First-principles data

rev-vdW-DF2 predicts that MoW2Se3STe2 in Cm, #8 (remark: doubtful) has an electron effective mass of 0.59 m_e.
TM gives a Se-on-S substitution (Se_{S}) (site 2 of 2) in Sc2S3 (scandium sesquisulfide) in Fddd, #70 (on 1 of 24 sublattice sites) (remark: doubtful: it includes the strain energy of another functional's geometry) a substitution energy of 0.51 eV.
HSE06 hybrid DFT predicts that As substituting for N (site 3 of 3) in Ga4N3P in Pm (1 in 12) has a calculated widest gap near the Fermi level of 0.697 eV and a calculated gap between filled and empty levels of 0.697 eV.
HSE06+D3(BJ) predicts that Zr2I2BrCl in P1, #1 has a volume of 27.1 Å³/atom.